Calculated properties

wurtzite Al0.75Sc0.25N with Zn on 8.33% of the cation sites and Hf on 8.33% of the cation sites, stress-free, one quasi-random Al28Sc12Hf4Zn4N48 cell, uniform polarization reversal through the layered hexagonal structure by r²SCAN (remark: not checked against measurements) => polarization switching barrier 87.7 meV per formula unit, energy of the polarization-reversed state with respect to the starting state, for a fixed dopant arrangement 5.7 meV per formula unit, switched charge density along c divided by two (P<sub>s</sub>) 109.3 μC/cm2
bare Co(0001), surface Co atom (bonded to 9 Co, and to C of the adsorbate; 0.2 Å above the adsorbate-free surface's top heavy atom) beside intact adsorbed MgCp2, coverage 1.19 per nm² by RPBE ΔSCF on r2SCAN+rVV10 geometries (remark: its lab check passed, but had no case like this; partly dissociated, with a bond stretched by over 18%; at best metastable, as a reacted form is lower; about the mean of a spin-split line) => ΔBE(Co 2p3/2) vs. the substrate peak -0.19 eV
monoclinic ZrO<sub>2</sub> in P2<sub>1</sub>/c, scandium substitutional on zirconium, charge 0, spin 1/2, about C1 symmetry, nucleus: O with 3 Zr at 2.04 to 2.18 Å, 2.82 Å from the atom with the most spin by HSE06 (remark: a lower, rearranged state exists) => ¹⁷O principal hyperfine coupling constant (smallest in magnitude) 0.35 MHz, ¹⁷O A-tensor eigenvalue of intermediate magnitude 0.74 MHz, oxygen-17 hyperfine interaction tensor eigenvalue farthest from zero -21.5 MHz, core contribution to the ¹⁷O Fermi contact term 6.15 MHz
reaction Si2H6* → 2 SiH3* on Ni/Si-terminated NiSi(111) precovered with 1.3 iPr-amd per nm², 1.54 nm² cell, iPr-amd: N,N'-diisopropylacetamidinate by r2SCAN+rVV10//rev-vdW-DF2 (remark: the same calculation in rev-vdW-DF2 missed its lab check on clean surfaces' barriers; an adsorbed state may be short-lived) => E<sub>a</sub> from the adsorbed reactant 0.41 eV
Si/Al(110) (single adatom) by RPBE (remark: not checked against measurements) => adsorption energy relative to the free atom (negative = bound) -4.494 eV
a-InGaZnO<sub>4</sub> surface at a coverage of 6.9 OH/nm², band of the bend of OH bonded to two Zn (the lower in wavenumber of 2 such; one mode per cell) at the reacting site before the step O-H* + O-SiH2(NHtBu)* → (O)2SiH2* + tBuNH2 (earlier: SiH2(NHtBu)2 binds at O-H and loses NHtBu as tBuNH2), A<sub>cell</sub> = 1.2 nm² by PBEsol (remark: such values missed their lab check in r2SCAN+rVV10; one small patch, and a learned potential made the glass; less sure, as it couples to atoms that were held) => harmonic frequency 747 1/cm
reaction Zr(N(CH3)2)4* + H* → Zr(N(CH3)2)3* + HN(CH3)2* on Al-terminated D023-ZrAl3(110) by harmonic transition-state theory on RPBE//rev-vdW-DF2 => log10 of the forward rate constant in site⁻¹ s⁻¹ at 200 °C and unit coverages 0.0, log10 of the forward rate constant in site⁻¹ s⁻¹ at 300 °C and unit coverages 2.4, log10 of the forward rate constant in site⁻¹ s⁻¹ at 400 °C and unit coverages 4.0, log10 of the reverse rate constant in s⁻¹ at 300 °C, per site at unit coverages -5.2
bare (001)-oriented monoclinic WO<sub>3</sub> surface, recoil ejection of WO from the surface, simulated at 0 K in a 1.08 nm² cell, one trajectory: WO (5 W-O bonds to the surface, W 1.65 Å below the highest atom) kicked as a whole along the outward normal with 13.67 eV, the departing fragment being the kicked atoms plus any ligands held on them, less any that have broken away by r2SCAN molecular dynamics (remark: may be off, as the trajectory didn't conserve energy well) => kinetic energy of the leaving fragment in the normal direction, t = 179.51 fs 1.43 eV, kinetic energy of the leaving fragment in the normal direction, t = 218.5 fs 1.74 eV, kinetic energy of the leaving fragment in the normal direction, t = 260.5 fs 1.07 eV, kinetic energy of the leaving fragment in the normal direction, t = 311.5 fs 1.14 eV, kinetic energy of the leaving fragment in the normal direction, t = 356.5 fs 1.14 eV
reaction Ru(cymene)(chd)* + O* → Ru(cyclo[C(CH(CH2)(CH3))CHCHC(CH3)CHCH])(chd)* + OH* on Ru(10-15) precovered with 5.9 O per nm², 1.69 nm² cell, chd: 1,3-cyclohexadiene, cymene: p-cymene by harmonic transition-state theory on rev-vdW-DF2 (remark: this method missed its lab check on clean surfaces' barriers; the layer rearranges into a higher form than its reference, and a lower one may exist; an adsorbate's ring lies on the surface, and has nearly left its metal; an adsorbed state may be short-lived; it may split as it lands; the barrier may be far too high, as the path may not begin at the reactant's lowest pose; the search may have missed a lower arrangement of the layer; may be too fast, as any rise to the separated fragments isn't counted) => log10 of the forward rate constant in site⁻¹ s⁻¹ at 200 °C and unit coverages -4.8, log10 of the forward rate constant in site⁻¹ s⁻¹ at 300 °C and unit coverages -1.8, log10 of the forward rate constant in site⁻¹ s⁻¹ at 400 °C and unit coverages 0.3
amorphous indium gallium zinc oxide with an atomic ratio of In:Ga:Zn = 10:1:1, O atom (neighbours In at 2.16 Å (which has 5 O), In at 2.18 Å (5 O), Zn at 2.22 Å (5 O), In at 2.29 Å (6 O); 2.15 Å from the defect) at an O vacancy (charge +2; the missing O was bonded to 2 In and 1 Zn; nearest metals Zn at 1.7 Å, In at 2.5 Å, In at 2.6 Å, In at 3.4 Å and In at 3.5 Å), broadening of 1 eV, energy axis shifted so the ZnO peak matches experiment by r2SCAN with half a core hole (remark: such values missed their lab check; a learned potential made the glass) => rising-edge energy at 0.25 Mb in the O K-edge absorption spectrum 530.95 eV, spectral centroid E<sub>c</sub> of the oxygen K-edge absorption in the range 528 to 548 eV 537.97 eV, E<sub>peak</sub> (O K-edge XAS, peak 1 of 2) 533.7 eV, photon energy of O K-edge absorption peak 2 of 2 537.3 eV
AlN, pair made of an oxygen substitutional on nitrogen and a beryllium substitutional on aluminum, charge 0, Cs symmetry, atom: the defect's Be, with 3 N as neighbours by r²SCAN => single-atom spring constant k<sub>max</sub> along the stiffest direction with all other atoms clamped 14.2 eV/Å², on-site IFC (intermediate axis, other atoms fixed) 13.7 eV/Å², smallest eigenvalue of the on-site force-constant matrix with all other atoms held fixed 7.61 eV/Å²
Si_Hf near the o-Hf<sub>0.5</sub>Zr<sub>0.5</sub>O<sub>2</sub>(100)/a-SiO<sub>2</sub> interface, depth 6.3 Å in o-Hf<sub>0.5</sub>Zr<sub>0.5</sub>O<sub>2</sub> (from interface 1), 7-fold O-coordinated site by HSE06 (remark: one site in one model; this method missed its lab check; includes rebonding) => mass-weighted distortion ΔQ (0/-2) 8.7 amu^½ Å
bilayer of a-Al<sub>2</sub>O<sub>3</sub> on top of a-SiO<sub>2</sub>, Si atom (bonded to 3 O at 1.63 to 1.67 Å and 1 Si at 2.37 Å; 1.4 Å from the defect's centre; 2.5 Å into the amorphous SiO2 from the interface) at an O vacancy (charge 0; 3.1 Å into the amorphous SiO2 from the interface) in a stack by PBEsol ΔSCF on HSE06 geometries (remark: atoms' shifts narrowly missed their lab check; one small model of the interface; the frozen core made Si's shifts 12% too large in test molecules) => defect-induced shift in the Si 2p binding energy of the same atom -0.60 eV, contribution of initial-state effects to the silicon 2p XPS shift compared with the same atom without the defect -0.16 eV, final-state component of the Si 2p CLS vs. the same atom in the defect-free cell -0.44 eV
bond scission in a free Sc(OAc)<sub>3</sub> molecule to form Sc(OAc)<sub>2</sub> and OAc by PBE0-D3(BJ)//ωB97X-D3(BJ) (remark: not checked against measurements) => bond strength (BDE, 0 K) 5.52 eV
amorphous In-Ga-Zn oxide (In:Ga:Zn = 1:4:1), O atom (bonded to 2 Ga; to 3 Ga without the defect; 1.55 Å from the defect) at interstitial H (charge -1; as a hydroxyl; nearest metals Ga at 2.2 Å, Ga at 2.7 Å, Ga at 2.7 Å, Ga at 2.8 Å and In at 3.0 Å) by LAK on r2SCAN geometries (remark: such values missed their lab check; a learned potential made the glass; metals trap two of the electrons, and in HSE06 such forms are almost never as stable as charge +1; includes a lasting rearrangement of the glass) => ¹⁷O NMR quadrupolar coupling parameter C_Q -4.04 MHz
layer of F adatoms on Si-terminated IrSi(011), axis setting b < a < c, F density 5.1 atoms nm⁻² by BEEF-vdW on rescaled rev-vdW-DF2 geometries (remark: the same calculation in rev-vdW-DF2 missed its lab check on pure metals) => mean adsorption energy per adsorbed F atom with respect to gaseous HF minus 0.5 H<sub>2</sub>, negative = exothermic -1.58 eV
activated complex through which WH<sub>2</sub>(CH<sub>3</sub>)<sub>4</sub> and SiH<sub>4</sub> exchange ligands in the gas phase to form WH<sub>3</sub>(CH<sub>3</sub>)<sub>3</sub> and SiH<sub>3</sub>CH<sub>3</sub>, on the singlet surface by ωB97X-D3(BJ) => imaginary-mode wavenumber (magnitude) 231 1/cm, tungsten–silicon interatomic distance for the additional bond joining the reactants 2.85 Å, MBO of the extra W–Si bond between the two reactants 0.37, overall charge on the first reactant's atoms by Hirshfeld (stockholder) partitioning 0.08 e
Si, pair made of substitutional tellurium and substitutional arsenic, ground-state configuration in each charge state by DD-r2SCAN (remark: the pair may not be bound) => relaxation volume of the defect with charge +2, electron chemical potential at the VBM 17.5 Å3, defect relaxation volume in charge state +2 at E<sub>F</sub> = E<sub>CBM</sub> 12.0 Å3, linear strain dependence of the formation energy under in-plane biaxial tension on (001), defect charge +2, Fermi level pinned at the valence band edge -137 meV/%, rate of change of the formation energy with uniaxial-stress tensile strain along [110], q = +2, Fermi energy at the valence band edge, lowest value over orientations -93 meV/%, maximum strain derivative of the defect formation energy over orientations, uniaxial tension along [110], charge state +2, Fermi level at the VBM -35 meV/%
a 5-atom Re cluster on Cu(111), unreacted with the surface by PBEsol (remark: the same calculation in r2SCAN+rVV10 missed its lab check) => energy of the non-flat (heaped or upright) geometry referenced to the flat-lying geometry -0.71 eV
reaction Ta((CH3)3CN)(N(CH3)2)3* → Ta(N(CH3)2)3* + (CH3)3CN* on N-terminated ε-TaN(10-11) by RPBE//rev-vdW-DF2 (remark: this method puts whole depositions too far uphill) => energy of reaction with all species adsorbed separately -1.30 eV
pristine AlAs(110), reaction Te (adatom) + As (top layer) → Te (top layer) + As (adatom) (incorporation of an adatom), lateral cell size 1.36 nm² by r2SCAN+rVV10 (remark: not checked against measurements) => E<sub>inc</sub>, negative when favourable 0.03 eV
corundum (Al<sub>2</sub>O<sub>3</sub>), bismuth substitutional on aluminum, total magnetic moment 0 μB for q = +2 and 1 μB for q = +1 by HSE06 (remark: such energies were too low in their lab check) => vertical PL energy, conduction band electron captured by the defect at q = +2 4.04 eV, vertical optical ionization energy, electron to the conduction band, initial charge state +1 6.96 eV, vertical transition energy for radiative hole capture, initial charge state +1 1.16 eV, vertical hole photoionization energy of the defect in charge state +2 4.07 eV
gaseous ZnMe2(OMe2), name: (dimethyl ether)dimethylzinc by G0W0@ωB97X-D3(BJ)//ωB97X-D3(BJ) => E<sub>B</sub> of occupied level 1 (numbered from the HOMO, degenerate levels grouped) 8.9 eV
isolated Pd atom adsorbed at the B-type ledge of Ir(111) (triangular microfacet geometry) by RPBE (remark: the same calculation in r2SCAN+rVV10 missed its lab check on barriers) => diffusion barrier for hops on the terrace above the step 0.182 eV, barrier to adatom hopping along the ascending step edge, on the lower terrace side 0.551 eV, step-edge crossing barrier for a downward hop, referenced to the adatom at the upper edge 0.460 eV, Ehrlich-Schwoebel (ES) barrier, hopping mechanism, as descent saddle minus terrace saddle 0.197 eV